DFT results

Task: estimate the PBEsol ΔSCF on r2SCAN+rVV10 geometries result for a surface Ti atom (bonded to 3 O, and to 2 F of the adsorbate; 1.0 Å above the adsorbate-free surface's top heavy atom) beside reacted XeF2 (split into Xe (with no bond to the surface) and 2 × F (on Ti)) on TiN(111), with a full layer of O in the places of the next N, and H on one O in three (coverage 1.08 per nm²) (remark: its lab check passed, but had no case like this; an idealized termination; other products may be lower).
Answer: Ti 2p3/2 BE shift from the substrate signal 1.56 eV

Task: estimate the r2SCAN+rVV10 result for a free-standing (100) slab of nonpolar orthorhombic (Pbcn) Hf<sub>0.5</sub>Zr<sub>0.5</sub>O<sub>2</sub> with 2 cation layers (4.9 x 5.7 x 5.2 Å reference cell for hkl, interleaved Hf and Zr planes, uncovered surfaces) (remark: this method missed its lab check; the film left that phase as it relaxed, and what it became depends on the search).
Answer: interlayer relaxation between cation layers 1 and 2 relative to the bulk (numbered from the surface, averaged over both faces) 9.3 %

Task: estimate the optB88-vdW//rev-vdW-DF2 result for O(ads) on Rh(111) with an existing CO coverage of 9.9 nm⁻² (1.01 nm² of surface per periodic cell) (remark: the same calculation in rev-vdW-DF2 missed its lab check on clean surfaces).
Answer: formation energy relative to H<sub>2</sub>O(g) and H<sub>2</sub>(g) 0.69 eV and adsorption energy difference from the bare surface (positive if weaker) 0.53 eV

Task: estimate the PBE0-D3(BJ) result for gaseous GaF3(AsH3).
Answer: dipole moment 6.01 D, highest occupied molecular orbital (HOMO) energy -9.69 eV, calculated E<sub>gap</sub> (HOMO-LUMO) 8.21 eV, zero-point vibrational correction 80.6 kJ/mol, standard molar entropy S°_m(298 K) 385 J/(mol K) and strongest infrared absorption peak, harmonic wavenumber 703 1/cm

Task: estimate the DFT (LDA) result for Ruddlesden-Popper Sr<sub>2</sub>TiO<sub>4</sub> with 1 K_Sr + 1 Ta_Ti in a supercell of 4 formula units (lowest arrangement found, stress-free, space group Pmm2, the ideal Ruddlesden-Popper cell's axes a ≤ b) (remark: the same calculation in r2SCAN+rVV10 missed its lab check).
Answer: ω<sub>soft</sub> (E ∥ a) 80 1/cm, soft-mode frequency (E ∥ b) 80 1/cm, soft-mode wavenumber along c 236 1/cm, relative weight of the soft mode in the phonon part of the permittivity (E ∥ a) 0.18, fractional soft-mode contribution to ε<sub>ion</sub> along b 0.18 and soft-mode dielectric strength normalised to the sum over all polar phonons (E ∥ c) 0.12

Q: What does r2SCAN+rVV10 give for Be-doped wurtzite ZnO with Be on 41.7% of cation sites (zero pressure, single Zn<sub>28</sub>Be<sub>20</sub>O<sub>48</sub> SQS realization, uniform (no nucleation or domain walls) switching through the layered hexagonal structure)?
A: The anion switching displacement relative to the cations (mean) is 1.189 angstrom and the anion effective charge Z<sub>eff</sub> averaged over its displacement is -1.98 e.

Q: What does r2SCAN ΔSCF on r2SCAN+rVV10 geometries give for a surface Ni atom (bonded to 5 Si, and to Hf of the adsorbate; 0.2 Å below the adsorbate-free surface's top heavy atom) beside intact adsorbed HfCl4 on clean (010) face of orthorhombic NiSi (Pnma, shortest axis b) (adsorbed at an areal density of 0.89/nm²) (remark: its lab check passed, but had no case like this; the thin slab distorts; the surface is metastable, as it has a lower form; its calibration, in a metal, may not carry over)?
A: The Ni 2p3/2 core-electron binding energy (CEBE) from E<sub>F</sub> on a scale anchored to one measured line is 853.87 eV.

Task: estimate the PBEsol ΔSCF on r2SCAN+rVV10 geometries result for an O atom (in C6H18N3O3Sn; bonded to H and O; donating an H bond to O) of the adsorbed product of the step O-Sn(NMe2)3* + O3 → O-Sn(NMe2)2(NMeCH2-OOOH)* (earlier: Sn(NMe2)4 binds at O-H and loses NMe2 as HNMe2) on SiO<sub>2</sub>(101) (α-cristobalite, single SiOH: 4.9 nm⁻²) (adsorbed at an areal density of 0.61/nm²) (remark: not checked against measurements; the product may have lower forms; less sure, as electrons probably drifted into a level that the hole pulls down).
Answer: O 1s BE shift (reference: O attached to O in O<sub>3</sub> vapor) -2.47 eV

Task: estimate the DFT-r2SCAN result for selenium incorporated on the oxygen sublattice in t-ZrO<sub>2</sub>.
Answer: no. of unpaired electrons for defect charge +6 0.0, no. of unpaired electrons for defect charge +2 0.0, no. of unpaired electrons for defect charge 0 0.0, no. of unpaired electrons for defect charge -2 0.0 and no. of unpaired electrons for defect charge -4 0.0

Task: estimate the r2SCAN+rVV10 result for a regular Al-O bond near the interface of Al2O3 on Al0.25Ga0.75N(0001) (1.6 Å into the amorphous Al2O3 from interface 1, the Ga face, (0001), of Al0.25Ga0.75N against Al2O3, total charge 0, reaction: Al-O + H2 → Al-H + H-O) (remark: one path at one site in one model; the end is hardly a minimum; not checked against measurements).
Answer: E<sub>FS</sub> − E(site⁰) − E(H<sub>2</sub>, gas) 2.02 eV

Task: estimate the DFT-PBEsol result for the band of the N-H stretch of weakly hydrogen-bonded NH bonded to two Si (2 modes per cell) at the reacting site before the step N-H* + SiH2I2 → N-SiH2I* + HI on β-Si3N4(0001) with 6.0 NH2 and 6.0 NH per nm² (1.5 nm² cell) (remark: not checked against measurements; rough, from few k-points).
Answer: infrared intensity per cell, sum of the two in-plane polarizations 850 km/mol

Q: What does r2SCAN+rVV10 give for InCl<sub>3</sub> on Ir(111) with one fcc-hollow O per four surface Ir atoms in a (2×2) arrangement (coverage 0.98 × 10¹⁴ cm⁻², molecular state) (remark: partly dissociated, with a bond stretched by over 18%)?
A: The surface deformation energy is 0.20 eV, the ΔE<sub>def</sub> of the adsorbate is 2.46 eV, the interaction energy between the distorted adsorbate and distorted surface is -5.54 eV, the nonlocal vdW term of the adsorption energy is -0.72 eV, the change in zero-point energy upon adsorption is 0.02 eV and the highest adsorbate harmonic frequency is 383 1/cm.

Task: estimate the DLPNO-CCSD(T)/CBS//B3LYP-D4 plus ωB97M-V/SMD solvation result for Si–Si bond breaking by HF attack on SiH<sub>2</sub>(SiH<sub>3</sub>)-SiH<sub>3</sub> in water (cluster model for Si) (reactants plus 3 explicit H2O, etchant conc. 1 M, direct non-adduct route) (remark: this method missed its lab check).
Answer: Gibbs energy change ΔG for forming the prereaction complex from the separated reactants at 25 °C 31.0 kJ/mol, free energy of activation (ΔG‡) measured from the separate reactants for Si-Si bond rupture accompanied by Si-F bond formation and 3 hydrogen transfers at 25 °C 117.9 kJ/mol and Gibbs free energy of the product complex relative to the separated reactants at 25 °C -41.9 kJ/mol

Task: estimate the r2SCAN+rVV10 result for an N atom (in C4H12NSi; bonded to 2 C and Si, and to Si of the surface) of reacted SiMe2(NMe2)2 (split into C4H12NSi (on Ge and Si) and C2H6N (on Si)) on clean, dimerized Si<sub>0.5</sub>Ge<sub>0.5</sub>(100) with p(2x2) dimer buckling (adsorbed at an areal density of 0.82/nm²) (remark: one random arrangement of the alloy; other products may be lower).
Answer: bond length d(N-C) 1.49 angstrom, bond length d(N-Si) 1.94 angstrom, adsorbate–substrate bond distance d(N–Si) 1.96 angstrom and vertical offset Δz from the highest non-H atom of the pre-adsorption surface 1.1 angstrom

Task: estimate the ωB97M-V//ωB97X-D3(BJ) result for gaseous AlCl(OSiH3) (name: chloro(siloxo)aluminium).
Answer: Al 3s contribution to the hole orbital after ionisation without geometry relaxation 50 %, Al 3p contribution to the hole orbital after ionisation without geometry relaxation 21 %, Cl 3p contribution to the hole orbital after ionisation without geometry relaxation 14 %, O 2p contribution to the hole orbital after ionisation without geometry relaxation 5 %, residual weight of the vertically ionized orbital after projecting out the occupied free-atom shells 7 % and root-mean-square orbital radius r<sub>rms</sub> of the electron removed by vertical ionization 1.8 angstrom

Task: estimate the r2SCAN+rVV10//rev-vdW-DF2 result for the surface reaction CH<sub>3</sub>CH<sub>2</sub>CH* → CH<sub>3</sub>CH<sub>2</sub>C* + H* on the Al-terminated γ-TiAl(110) surface (remark: not checked against measurements; the slab's lower magnetic state isn't used).
Answer: ΔE<sub>rxn</sub> (species adsorbed separately) -0.43 eV

Q: What does HSE06 on r2SCAN geometries give for an O atom (bonded to 2 Ga and 1 Zn; 2.69 Å from the defect) at an O vacancy holding two H (charge +2; as one H on metal and a hydroxyl; the missing O was bonded to 2 In and 2 Zn; nearest metals Zn at 1.8 Å, In at 2.1 Å, In at 2.4 Å, Zn at 3.0 Å and Ga at 3.4 Å) in a-In–Ga–Zn–O with cation ratio In:Ga:Zn = 1:1:2 (remark: such values missed their lab check; a learned potential made the glass)?
A: The nuclear quadrupole coupling constant C_Q of ¹⁷O is 4.11 MHz.

Q: What does r2SCAN+rVV10 give for the polar o-phase of HfO<sub>2</sub> (Pca2₁) ((001) film, ε<sub>xx</sub> = ε<sub>yy</sub> = -3%)?
A: The average dynamical charge of Hf, Born (transverse) is 5.21 e and the average dynamical charge of O, Born (transverse) is -2.61 e.

Task: estimate the RPBE result for O diffusion along the Σ13 (31-40)[0001] symmetric tilt grain boundary in hcp Ru (remark: the same calculation in r2SCAN missed its lab check).
Answer: ΔE<sub>sub</sub> of O relative to the most stable O state there 0.55 eV and energy of interstitial O above the most favourable O configuration there 0.00 eV

Q: What does r2SCAN on HSE06 geometries give for the scandium interstitial in diamond cubic Si (Fd-3m, No. 227) (charge 0, spin 3/2, about Td symmetry, nucleus: Si with 4 Si at 2.32 to 2.45 Å and 1 Sc at 2.51 Å, 2.51 Å from the atom with the most spin, mean of 4 alike) (remark: the ground state is unsure; sensitive to the k-mesh; the isotropic part lacks core polarization)?
A: The ²⁹Si isotropic hyperfine coupling constant is -15.1 MHz and the anisotropic ²⁹Si hyperfine constant b (A∥ = a + 2b) is -1.40 MHz.

Q: What does RPBE ΔSCF on r2SCAN+rVV10 geometries give for a C atom (bonded to H and 2 C; C-C 1.37 to 1.44 Å; one of 2 alike) of intact adsorbed MgCp2 on Mo(110) with one threefold-site O atom per two top-layer Mo atoms (2×1 periodicity) (adsorbed at an areal density of 0.89/nm²) (remark: not checked against measurements; partly dissociated, with a bond stretched by over 18%)?
A: The core-level C 1s binding-energy shift (relative to C bonded to H, 2 C and Mg in gaseous MgCp2, after adding the adsorbate-free surface's work function) is -1.00 eV.

Q: What does DFT-PBEsol give for polar orthorhombic (Pca21) ZrO2 with Lu on 6.25% of the cation sites and compensating vacancies on 1.56% of the O sites ((001) film at -2% biaxial strain, one quasi-random Zr30Lu2O63 cell, single domain, axis 1 the long one and 3 along the polarization as counted from fluorite) (remark: not checked against measurements)?
A: The C<sub>44</sub> is 78 GPa, the C<sub>55</sub> is 84 GPa and the C<sub>66</sub> is 123 GPa.

Q: What does PBE0-D3(BJ)//ωB97X-D3(BJ) give for the ligand redistribution TiI₄(g) + Si₂H₆(g) → TiHI₃(g) + SiH₃SiH₂I(g) (remark: not checked against measurements)?
A: The reaction enthalpy ΔH<sub>r</sub> (298 K) is 93.3 kJ/mol.

Q: What does r2SCAN+rVV10 give for the removal of one surface atom as Ni(g) on S adsorbed on clean Ni(100), coverage 8.3 nm⁻² (simulation cell with a 0.96 nm² cross-section parallel to the surface) (remark: not checked against measurements; an upper bound)?
A: The removal energy at the easiest site found, with any ligands taken from the surface is 6.21 eV.